formula, space group, functional, result
CdY2Ag, Fm-3m, r2SCAN meta-GGA, mass density 6.621 g/cm³; average nearest-neighbor distance 3.189 angstrom; unit-cell parameter a 7.364 angstrom; mean distance between the cadmium site and the 8 closest atoms 3.189 angstrom
NaHgSbS4, I-4, r2SCAN meta-GGA, mass density 3.810 g/cm³; average nearest-neighbor distance 2.441 angstrom; unit-cell parameter a 6.544 angstrom; cell length c 9.639 angstrom; mean distance between the antimony site and the 4 closest atoms 2.351 angstrom
MgZnGa4O8, F-43m, r2SCAN meta-GGA, mass density 5.666 g/cm³; average nearest-neighbor distance 1.978 angstrom; unit-cell parameter a 8.350 angstrom; mean nearest-neighbour (NN) distance of zinc for a coordination number of 4 1.974 angstrom; mean nearest-neighbour (NN) distance of magnesium for a coordination number of 4 1.968 angstrom
MgCd3S4, I-42m, HSE06 hybrid DFT, mass density 4.109 g/cm³; average nearest-neighbor distance 2.489 angstrom; unit-cell parameter a 5.829 angstrom; cell length c 11.65 angstrom; mean nearest-neighbour (NN) distance of sulfur for a coordination number of 4 2.524 angstrom